Relaxed structures from a DFT study of Te on As's site at the As core of the Lomer edge dislocation in GaAs (F-43m)

They can include metastable forms and reference structures, such as a clean host or a free molecule. Learned potentials proposed many of the starting structures, and made any amorphous part.

The defect in the dipole's cell (As279Ga280Te, net moment 1 μB), relaxed in r2SCAN:
560
Lattice="19.9079 -20.1493 -2.0116 19.9108 20.1493 1.9971 0 0 16.0337" pbc="T T T"
Ga 19.951 -18.003 -0.007
As 22.045 -16.567 -0.008
As 18.081 -16.504 -0.007
Ga 24.434 -12.289 -0.009
Ga 20.445 -12.248 -0.007
Ga 16.547 -12.141 -0.006
Ga 12.631 -11.981 -0.004
As 26.513 -10.893 -0.01
As 18.534 -10.754 -0.006
As 22.458 -10.812 -0.008
As 10.617 -10.673 -0.004
As 14.638 -10.68 -0.005
Ga 8.635 -6.674 -0.002
Ga 12.6 -6.674 -0.004
Ga 16.499 -6.566 -0.005
Ga 20.37 -6.478 -0.007
Ga 24.383 -6.476 -0.009
Ga 28.494 -6.401 -0.01
Ga 32.593 -6.405 -0.011
As 10.617 -5.362 -0.003
As 6.729 -5.223 -0.002
As 14.506 -5.225 -0.005
As 18.357 -5.038 -0.006
As 22.323 -5.029 -0.008
As 26.373 -4.991 -0.009
As 34.696 -4.982 -0.013
As 30.548 -4.887 -0.011
Ga 9.399 -1.239 -0.004
Ga 11.832 -1.241 -0.003
Ga 5.554 -0.823 -0.001
Ga 15.67 -0.825 -0.006
Ga 23.586 -0.791 -0.007
Ga 28.11 -0.782 -0.009
Ga 1.542 -0.742 0
Ga 19.667 -0.748 -0.007
Ga 37.327 -0.699 -0.014
Ga 33.256 -0.631 -0.012
As 19.555 -19.404 1.997
Ga 18.299 -15.091 1.998
Ga 22.259 -15.144 1.996
As 20.335 -13.669 1.997
As 24.347 -13.741 1.995
As 16.48 -13.517 1.999
Ga 18.533 -9.361 1.998
Ga 22.46 -9.368 1.996
Ga 26.505 -9.405 1.994
Ga 10.617 -9.33 2.001
Ga 14.628 -9.334 1.999
As 8.609 -8.015 2.002
As 12.626 -8.016 1.999
As 16.58 -7.934 1.999
As 20.474 -7.901 1.997
As 24.471 -7.933 1.996
As 28.515 -7.891 1.995
Ga 10.617 -4.03 2.001
Ga 6.846 -3.863 2.002
Ga 14.388 -3.865 2
Ga 18.159 -3.627 1.998
Ga 22.124 -3.609 2.004
Ga 26.238 -3.539 1.99
Ga 34.838 -3.526 1.992
Ga 30.584 -3.414 2.009
As 8.793 -2.513 2.001
As 12.441 -2.514 2.001
As 5.122 -2.214 2.003
As 16.11 -2.214 1.999
As 20.047 -2.147 1.999
As 24.058 -2.128 2.013
As 28.281 -2.081 2.043
As 36.996 -2.119 1.99
As 32.843 -2.025 1.995
Ga 8.182 1.907 2.002
Ga 13.043 1.907 2
Ga 4.055 2.097 2.004
Ga 17.167 2.098 2
Ga 21.168 2.145 2.016
Ga 35.936 2.21 1.992
Ga 28.795 2.659 2.012
Ga 32.27 2.683 2
As 10.615 3.102 2.001
As 6.241 3.465 2.002
As 14.986 3.465 2
As 19.085 3.585 2.001
As 23.004 3.69 2.013
As 26.788 3.95 2.006
As 34.29 3.936 1.994
As 30.521 4.267 1.993
Ga 8.603 7.71 2.001
Ga 12.635 7.711 2.001
Ga 16.71 7.861 2
Ga 20.692 7.916 1.999
Ga 24.595 8.017 2.002
Ga 28.513 8.173 1.995
As 10.62 9.233 2.001
As 14.634 9.254 2.001
As 18.681 9.344 1.999
As 22.608 9.4 1.997
As 26.505 9.473 1.996
Ga 24.646 13.588 1.996
Ga 16.765 13.679 1.999
Ga 20.775 13.676 1.998
As 18.825 15.122 1.998
As 22.788 15.113 1.997
Ga 25.058 2.334 2.172
Ga 19.951 -18.003 4.001
As 22.045 -16.566 4
As 18.081 -16.504 4.002
Ga 24.434 -12.289 3.999
Ga 20.445 -12.247 4.001
Ga 16.548 -12.141 4.003
Ga 12.632 -11.981 4.003
As 26.513 -10.893 3.999
As 18.535 -10.754 4.002
As 22.459 -10.812 4.001
As 10.62 -10.67 4.007
As 14.639 -10.68 4.003
Ga 8.635 -6.673 4.006
Ga 12.6 -6.674 4.003
Ga 16.499 -6.566 4.003
Ga 20.368 -6.48 4.002
Ga 24.386 -6.473 4
Ga 28.486 -6.395 3.999
Ga 32.592 -6.405 4.003
As 10.617 -5.362 4.005
As 6.729 -5.223 4.006
As 14.506 -5.225 4.004
As 18.357 -5.039 4.003
As 22.321 -5.034 4.006
As 26.367 -4.981 4.003
As 34.694 -4.981 3.997
As 30.546 -4.891 4.013
Ga 9.399 -1.239 4.005
Ga 11.833 -1.241 4.005
Ga 5.553 -0.823 4.007
Ga 15.673 -0.824 4.003
Ga 1.542 -0.742 4.009
Ga 19.681 -0.744 4.005
Ga 23.713 -0.693 4.012
Ga 37.325 -0.699 3.995
Ga 27.832 -0.628 4.01
Ga 33.253 -0.628 4.001
As 7.75 0.527 4.007
As 13.479 0.528 4.004
As 3.678 0.694 4.008
As 17.549 0.695 4.003
As 21.576 0.746 4.011
As 25.606 0.824 4.034
As 35.439 0.826 3.996
As 29.292 1.335 4.012
As 31.781 1.338 3.998
Ga 10.617 4.628 4.005
Ga 6.404 4.907 4.007
Ga 14.827 4.907 4.004
Ga 18.877 5.01 4.007
Ga 22.822 5.092 4.027
Ga 26.688 5.323 4.015
Ga 34.378 5.307 3.999
Ga 30.527 5.571 3.999
As 8.583 6.207 4.006
As 12.65 6.208 4.005
As 16.792 6.408 4.005
As 20.791 6.5 4.008
As 24.664 6.636 4.004
As 28.525 6.846 4.004
As 32.536 6.833 3.996
Ga 10.625 10.736 4.006
Ga 14.647 10.742 4.005
Ga 18.684 10.789 4.003
Ga 22.611 10.795 4.002
Ga 26.517 10.82 4.001
As 16.676 12.22 4.004
As 24.565 12.218 4
As 12.642 12.254 4.007
As 20.67 12.252 4.002
Ga 22.983 16.526 4.001
Ga 19.015 16.554 4.003
As 21.096 18.002 4.001
As 19.556 -19.404 6.005
Ga 18.299 -15.09 6.006
Ga 22.259 -15.143 6.004
As 20.335 -13.669 6.006
As 24.347 -13.741 6.003
As 16.479 -13.518 6.007
Ga 18.533 -9.361 6.007
Ga 22.46 -9.367 6.005
Ga 26.505 -9.404 6.003
Ga 10.62 -9.326 6.009
Ga 14.627 -9.335 6.008
As 8.609 -8.015 6.01
As 12.629 -8.014 6.008
As 16.579 -7.935 6.007
As 20.474 -7.901 6.006
As 24.471 -7.932 6.005
As 28.512 -7.888 6.004
Ga 10.617 -4.03 6.009
Ga 6.846 -3.863 6.01
Ga 14.387 -3.865 6.008
Ga 18.159 -3.626 6.007
Ga 22.13 -3.597 6.007
Ga 26.229 -3.521 6.006
Ga 34.832 -3.523 6.001
Ga 30.543 -3.376 6.006
As 8.793 -2.513 6.009
As 12.441 -2.514 6.01
As 5.122 -2.214 6.012
As 16.11 -2.215 6.007
As 20.047 -2.148 6.007
As 24.059 -2.121 6.007
As 36.993 -2.118 5.999
As 28.228 -2.026 6.008
As 32.836 -2.022 6.003
Ga 8.182 1.907 6.011
Ga 13.045 1.908 6.008
Ga 4.055 2.097 6.013
Ga 17.172 2.099 6.007
Ga 21.183 2.153 6.013
Ga 25.106 2.223 6.026
Ga 35.936 2.211 6
Ga 28.791 2.678 6.013
Ga 32.264 2.678 6.003
As 10.616 3.102 6.009
As 6.241 3.465 6.011
As 14.988 3.465 6.008
As 19.091 3.585 6.009
As 23.05 3.656 6.011
As 26.768 3.932 6.007
As 34.286 3.932 6.001
As 30.527 4.273 6.003
Ga 8.602 7.711 6.01
Ga 12.635 7.711 6.009
Ga 16.71 7.862 6.009
Ga 20.69 7.919 6.011
Ga 24.597 8.016 6.008
Ga 28.516 8.178 6.009
As 10.619 9.234 6.01
As 14.633 9.254 6.01
As 18.679 9.346 6.009
As 22.609 9.4 6.006
As 26.506 9.474 6.005
Ga 24.646 13.588 6.004
Ga 16.764 13.681 6.008
Ga 20.774 13.676 6.007
As 18.824 15.123 6.007
As 22.787 15.113 6.005
Ga 19.951 -18.003 8.009
As 22.045 -16.566 8.008
As 18.081 -16.504 8.01
Ga 24.433 -12.289 8.008
Ga 20.445 -12.247 8.01
Ga 16.548 -12.141 8.01
Ga 12.632 -11.981 8.014
As 26.512 -10.893 8.007
As 18.535 -10.754 8.01
As 22.459 -10.811 8.009
As 10.621 -10.669 8.012
As 14.639 -10.68 8.013
Ga 8.635 -6.673 8.015
Ga 12.6 -6.674 8.014
Ga 16.499 -6.566 8.011
Ga 20.37 -6.477 8.009
Ga 24.386 -6.47 8.008
Ga 28.483 -6.39 8.007
Ga 32.583 -6.397 8.006
As 10.617 -5.362 8.014
As 6.729 -5.223 8.015
As 14.506 -5.225 8.013
As 18.356 -5.039 8.01
As 22.322 -5.029 8.009
As 26.365 -4.98 8.009
As 34.691 -4.98 8.004
As 30.535 -4.876 8.006
Ga 9.399 -1.239 8.013
Ga 11.833 -1.24 8.014
Ga 5.553 -0.823 8.016
Ga 15.675 -0.823 8.011
Ga 1.542 -0.742 8.017
Ga 19.686 -0.741 8.01
Ga 23.726 -0.696 8.01
Ga 37.325 -0.698 8.003
Ga 27.808 -0.626 8.007
Ga 33.251 -0.625 8.006
As 7.75 0.527 8.015
As 13.48 0.528 8.012
As 3.678 0.694 8.017
As 17.551 0.695 8.01
As 21.583 0.746 8.01
As 25.613 0.827 8.008
As 35.439 0.827 8.004
As 29.286 1.333 8.008
As 31.775 1.337 8.005
Ga 10.616 4.628 8.013
Ga 6.404 4.907 8.015
Ga 14.828 4.907 8.012
Ga 18.88 5.011 8.011
Ga 22.835 5.075 8.009
Ga 26.68 5.31 8.009
Ga 34.376 5.305 8.004
Ga 30.529 5.576 8.007
As 8.583 6.207 8.014
As 12.65 6.207 8.013
As 16.793 6.408 8.012
As 20.8 6.491 8.01
As 24.664 6.634 8.009
As 28.519 6.837 8.008
As 32.538 6.836 8.006
Ga 10.622 10.738 8.014
Ga 14.647 10.742 8.015
Ga 18.681 10.792 8.011
Ga 22.612 10.795 8.01
Ga 26.517 10.821 8.008
As 16.673 12.222 8.012
As 24.565 12.22 8.008
As 12.641 12.253 8.017
As 20.67 12.252 8.01
Ga 22.983 16.526 8.01
Ga 19.013 16.554 8.011
As 21.095 18.002 8.01
As 19.556 -19.404 10.014
Ga 18.299 -15.091 10.014
Ga 22.259 -15.144 10.013
As 20.335 -13.669 10.014
As 24.347 -13.741 10.012
As 16.481 -13.517 10.015
Ga 18.532 -9.362 10.014
Ga 22.46 -9.367 10.013
Ga 26.505 -9.404 10.011
Ga 10.617 -9.33 10.018
Ga 14.628 -9.334 10.016
As 8.609 -8.015 10.019
As 12.626 -8.016 10.017
As 16.58 -7.935 10.016
As 20.473 -7.902 10.013
As 24.471 -7.932 10.011
As 28.513 -7.889 10.01
Ga 10.617 -4.03 10.018
Ga 6.846 -3.862 10.019
Ga 14.388 -3.864 10.017
Ga 18.159 -3.626 10.014
Ga 22.13 -3.597 10.011
Ga 26.229 -3.521 10.011
Ga 34.832 -3.523 10.008
Ga 30.544 -3.376 10.007
As 8.793 -2.513 10.018
As 12.441 -2.514 10.018
As 5.122 -2.214 10.02
As 16.111 -2.214 10.015
As 20.047 -2.148 10.013
As 24.059 -2.121 10.013
As 36.994 -2.118 10.007
As 28.228 -2.026 10.006
As 32.836 -2.022 10.008
Ga 8.182 1.907 10.019
Ga 13.045 1.908 10.016
Ga 4.055 2.097 10.021
Ga 17.172 2.099 10.013
Ga 21.183 2.153 10.007
Ga 25.105 2.222 9.991
Ga 35.936 2.211 10.007
Ga 28.792 2.678 10.003
Ga 32.265 2.678 10.006
As 10.616 3.102 10.018
As 6.241 3.465 10.019
As 14.988 3.465 10.016
As 19.091 3.585 10.014
As 23.05 3.656 10.008
As 26.768 3.932 10.011
As 34.286 3.932 10.008
As 30.527 4.273 10.01
Ga 8.602 7.711 10.018
Ga 12.634 7.711 10.017
Ga 16.711 7.86 10.016
Ga 20.69 7.919 10.008
Ga 24.597 8.015 10.011
Ga 28.517 8.179 10.006
As 10.618 9.234 10.018
As 14.634 9.252 10.017
As 18.679 9.346 10.013
As 22.609 9.4 10.013
As 26.506 9.474 10.011
Ga 24.645 13.588 10.013
Ga 16.762 13.682 10.016
Ga 20.773 13.677 10.015
As 18.823 15.123 10.015
As 22.787 15.113 10.014
Ga 19.951 -18.003 12.018
As 22.045 -16.567 12.017
As 18.081 -16.504 12.018
Ga 24.434 -12.289 12.016
Ga 20.445 -12.247 12.018
Ga 16.547 -12.141 12.019
Ga 12.631 -11.981 12.021
As 26.513 -10.893 12.015
As 18.534 -10.754 12.019
As 22.458 -10.812 12.017
As 10.617 -10.673 12.023
As 14.638 -10.68 12.021
Ga 8.634 -6.674 12.023
Ga 12.6 -6.674 12.021
Ga 16.499 -6.566 12.02
Ga 20.368 -6.48 12.017
Ga 24.386 -6.473 12.016
Ga 28.486 -6.395 12.014
Ga 32.592 -6.405 12.009
As 10.617 -5.362 12.022
As 6.729 -5.223 12.023
As 14.506 -5.225 12.021
As 18.357 -5.039 12.018
As 22.321 -5.034 12.012
As 26.367 -4.982 12.014
As 34.694 -4.982 12.011
As 30.546 -4.891 12.001
Ga 9.399 -1.239 12.022
Ga 11.833 -1.24 12.022
Ga 5.553 -0.823 12.024
Ga 15.673 -0.823 12.019
Ga 1.542 -0.742 12.025
Ga 19.68 -0.744 12.015
Ga 23.71 -0.693 12.008
Ga 37.325 -0.699 12.011
Ga 27.834 -0.628 12.005
Ga 33.254 -0.628 12.011
As 7.75 0.527 12.023
As 13.479 0.528 12.02
As 3.678 0.694 12.025
As 17.548 0.696 12.017
As 21.575 0.746 12.01
As 25.605 0.822 11.983
As 35.439 0.827 12.012
As 29.294 1.335 12.004
As 31.782 1.338 12.011
Ga 10.616 4.627 12.022
Ga 6.403 4.907 12.023
Ga 14.827 4.907 12.019
Ga 18.878 5.009 12.016
Ga 22.821 5.093 11.992
Ga 26.689 5.324 12.002
Ga 34.378 5.307 12.011
Ga 30.527 5.571 12.015
As 8.583 6.207 12.022
As 12.65 6.207 12.021
As 16.793 6.408 12.02
As 20.791 6.5 12.011
As 24.664 6.635 12.015
As 28.526 6.847 12.011
As 32.536 6.833 12.015
Ga 10.622 10.738 12.022
Ga 14.647 10.741 12.02
Ga 18.683 10.789 12.018
Ga 22.611 10.795 12.016
Ga 26.517 10.82 12.016
As 16.675 12.22 12.02
As 24.565 12.218 12.017
As 12.642 12.253 12.018
As 20.67 12.252 12.018
Ga 22.983 16.526 12.018
Ga 19.014 16.554 12.019
As 21.095 18.002 12.018
Ga 25.058 2.338 13.841
As 19.556 -19.404 14.022
Ga 18.298 -15.091 14.023
Ga 22.259 -15.144 14.021
As 20.334 -13.669 14.022
As 24.347 -13.741 14.02
As 16.479 -13.518 14.024
Ga 18.532 -9.361 14.023
Ga 22.459 -9.368 14.021
Ga 26.506 -9.405 14.019
Ga 10.618 -9.33 14.026
Ga 14.628 -9.334 14.024
As 8.608 -8.016 14.027
As 12.627 -8.016 14.025
As 16.58 -7.935 14.024
As 20.474 -7.901 14.022
As 24.471 -7.933 14.02
As 28.516 -7.891 14.018
Ga 10.617 -4.03 14.026
Ga 6.846 -3.863 14.027
Ga 14.387 -3.865 14.025
Ga 18.159 -3.627 14.022
Ga 22.125 -3.609 14.014
Ga 26.239 -3.539 14.026
Ga 34.838 -3.526 14.016
Ga 30.584 -3.414 14.004
As 8.793 -2.513 14.026
As 12.441 -2.514 14.026
As 5.122 -2.214 14.028
As 16.11 -2.214 14.023
As 20.047 -2.147 14.021
As 24.058 -2.128 14.007
As 28.281 -2.081 13.972
As 36.996 -2.119 14.015
As 32.844 -2.025 14.015
Ga 8.182 1.907 14.027
Ga 13.043 1.907 14.024
Ga 4.055 2.097 14.029
Ga 17.167 2.098 14.02
Ga 21.168 2.144 14.005
Ga 35.936 2.21 14.016
Ga 28.795 2.657 14.004
Ga 32.27 2.684 14.01
As 10.615 3.102 14.026
As 6.241 3.465 14.028
As 14.986 3.465 14.024
As 19.086 3.585 14.023
As 23.003 3.69 14.006
As 34.29 3.936 14.015
As 26.79 3.95 14.012
As 30.521 4.267 14.021
Ga 8.603 7.711 14.026
Ga 12.635 7.711 14.025
Ga 16.71 7.86 14.024
Ga 20.692 7.916 14.02
Ga 24.595 8.017 14.016
Ga 28.513 8.173 14.02
As 10.619 9.233 14.025
As 14.634 9.254 14.025
As 18.68 9.344 14.023
As 22.608 9.4 14.021
As 26.505 9.473 14.02
Ga 24.645 13.588 14.02
Ga 16.764 13.68 14.024
Ga 20.774 13.676 14.023
As 18.824 15.122 14.023
As 22.787 15.113 14.022
As 7.75 0.527 16.032
As 13.478 0.528 16.029
As 3.679 0.694 16.034
As 17.543 0.697 16.027
As 21.555 0.756 16.027
Te 25.673 0.838 16.024
As 35.44 0.826 16.021
As 29.322 1.335 16.025
As 31.802 1.349 16.021
Ga 10.617 4.627 16.03
Ga 6.403 4.907 16.032
Ga 14.828 4.907 16.029
Ga 18.878 5.008 16.029
Ga 22.831 5.093 16.027
Ga 26.672 5.315 16.026
Ga 34.376 5.306 16.021
Ga 30.526 5.571 16.024
As 8.583 6.207 16.031
As 12.65 6.208 16.03
As 16.793 6.408 16.029
As 20.794 6.495 16.026
As 24.663 6.642 16.026
As 28.517 6.835 16.024
As 32.534 6.833 16.023
Ga 10.625 10.736 16.03
Ga 14.648 10.742 16.029
Ga 18.684 10.788 16.027
Ga 22.612 10.794 16.026
Ga 26.516 10.819 16.025
As 16.676 12.22 16.028
As 24.565 12.219 16.025
As 12.642 12.254 16.028
As 20.67 12.251 16.027
Ga 22.983 16.525 16.026
Ga 19.015 16.554 16.028
As 21.096 18.002 16.027
